{"formula": "(101)-oriented α-cristobalite SiO2 with a single-silanol surface concentration of 4.9 × 10¹⁴ cm⁻²", "case": "O atom (in C4H11O2Si; bonded to C and Si; accepting an H bond from O) of the adsorbed product of the step O-Si(nPr)(OMe)2* + H2O → O-Si(nPr)(OH)(OMe)* + MeOH (earlier: Si(nPr)(OMe)3 binds at O-H and loses OMe as MeOH), coverage 0.61 per nm²", "xc": "HSE06 ΔSCF on r2SCAN+rVV10 geometries", "remark": "its lab check passed, but had no case like this; the product may have lower forms", "core-level O 1s binding energy (from the vacuum level of the adsorbate-free surface, calibrated to one measured line) [eV]": 538.08, "core-level O 1s binding-energy shift (relative to the substrate's own line) [eV]": 0.13}